- TlAgMoO5 [C2/c]: r²SCAN mean Bader atomic volume of thallium 17.2 Å^3, mean Bader atomic volume of silver 21.5 Å^3, mean Bader atomic volume of molybdenum 10.8 Å^3, mean Bader atomic volume of oxygen 15.5 Å^3
- K2Mn3V2O8(CO3) [P63/m]: r2SCAN+U mean Bader atomic volume of potassium 18.9 Å^3, mean Bader atomic volume of manganese 9.9 Å^3, mean Bader atomic volume of vanadium 7.6 Å^3, mean Bader atomic volume of carbon 3.5 Å^3, mean Bader atomic volume of oxygen 15.3 Å^3
- Zr2Mo [C2/m]: r²SCAN mean Bader atomic volume of zirconium 18.3 Å^3, mean Bader atomic volume of molybdenum 24.7 Å^3
- YPd2Al4 [Pnma]: r²SCAN mean Bader atomic volume of yttrium 15.4 Å^3, mean Bader atomic volume of palladium 30.9 Å^3, mean Bader atomic volume of aluminum 11.0 Å^3
- FeAuSb4 [P21/c]: r²SCAN mean Bader atomic volume of iron 13.8 Å^3, mean Bader atomic volume of gold 23.6 Å^3, mean Bader atomic volume of antimony 25.3 Å^3
- Mn5Fe5Si6 [Amm2]: r²SCAN mean Bader atomic volume of manganese 11.5 Å^3, mean Bader atomic volume of iron 10.9 Å^3, mean Bader atomic volume of silicon 13.3 Å^3
- Sr3ZnGa3 [C2/m]: r²SCAN mean Bader atomic volume of strontium 22.1 Å^3, mean Bader atomic volume of zinc 24.5 Å^3, mean Bader atomic volume of gallium 34.4 Å^3
- WNi4Ru [F-43m]: r²SCAN mean Bader atomic volume of tungsten 14.1 Å^3, mean Bader atomic volume of nickel 10.2 Å^3, mean Bader atomic volume of ruthenium 15.0 Å^3
- SrPtSn4 [Cmcm]: r²SCAN mean Bader atomic volume of strontium 20.1 Å^3, mean Bader atomic volume of platinum 25.6 Å^3, mean Bader atomic volume of tin 27.4 Å^3
- NiAsP [P2_13]: r²SCAN mean Bader atomic volume of nickel 11.0 Å^3, mean Bader atomic volume of arsenic 16.8 Å^3, mean Bader atomic volume of phosphorus 16.0 Å^3
- CaBiGa2O6 [R3]: r²SCAN mean Bader atomic volume of calcium 11.6 Å^3, mean Bader atomic volume of bismuth 15.6 Å^3, mean Bader atomic volume of gallium 7.1 Å^3, mean Bader atomic volume of oxygen 12.4 Å^3
- Hf5Ru6In [Immm]: r²SCAN mean Bader atomic volume of hafnium 12.7 Å^3, mean Bader atomic volume of ruthenium 20.2 Å^3, mean Bader atomic volume of indium 15.9 Å^3
- SrZr4N6 [Cmcm]: r²SCAN mean Bader atomic volume of strontium 15.7 Å^3, mean Bader atomic volume of zirconium 11.0 Å^3, mean Bader atomic volume of nitrogen 14.6 Å^3
- Ag2PtF6 [P4_2/mnm]: r²SCAN mean Bader atomic volume of silver 20.1 Å^3, mean Bader atomic volume of platinum 12.7 Å^3, mean Bader atomic volume of fluorine 14.5 Å^3
- V4Mn3Ga [Pmmm]: r²SCAN mean Bader atomic volume of vanadium 11.9 Å^3, mean Bader atomic volume of manganese 15.1 Å^3, mean Bader atomic volume of gallium 17.1 Å^3
- GeV4Se8 [I-4m2]: r²SCAN mean Bader atomic volume of germanium 17.7 Å^3, mean Bader atomic volume of vanadium 10.6 Å^3, mean Bader atomic volume of selenium 27.5 Å^3
- Ca4ZnGa [P4/mmm]: r²SCAN mean Bader atomic volume of calcium 19.8 Å^3, mean Bader atomic volume of zinc 54.2 Å^3, mean Bader atomic volume of gallium 48.0 Å^3
- RaNb2O6 [P2_1/c]: r²SCAN mean Bader atomic volume of radium 26.3 Å^3, mean Bader atomic volume of niobium 9.3 Å^3, mean Bader atomic volume of oxygen 14.1 Å^3
- Sc2Nb3Ge4 [P21/c]: r²SCAN mean Bader atomic volume of scandium 11.6 Å^3, mean Bader atomic volume of niobium 16.3 Å^3, mean Bader atomic volume of germanium 21.7 Å^3
- V2FePd [P4/mmm]: r²SCAN mean Bader atomic volume of vanadium 10.3 Å^3, mean Bader atomic volume of iron 13.5 Å^3, mean Bader atomic volume of palladium 17.4 Å^3
- Ba2Cu2CmNbO8 [P4/mmm]: r2SCAN+U mean Bader atomic volume of barium 21.8 Å^3, mean Bader atomic volume of copper 10.0 Å^3, average Bader volume of Cm 16.1 Å^3, mean Bader atomic volume of niobium 8.6 Å^3, mean Bader atomic volume of oxygen 12.4 Å^3
- NiRhPd4 [C2/m]: r²SCAN mean Bader atomic volume of nickel 11.1 Å^3, mean Bader atomic volume of rhodium 15.0 Å^3, mean Bader atomic volume of palladium 14.9 Å^3
- In16Sn12Bi [Cm]: r²SCAN mean Bader atomic volume of indium 27.3 Å^3, mean Bader atomic volume of tin 30.1 Å^3, mean Bader atomic volume of bismuth 34.5 Å^3
- Ba2GaSn3 [Pmm2]: r²SCAN mean Bader atomic volume of barium 30.7 Å^3, mean Bader atomic volume of gallium 29.4 Å^3, mean Bader atomic volume of tin 38.0 Å^3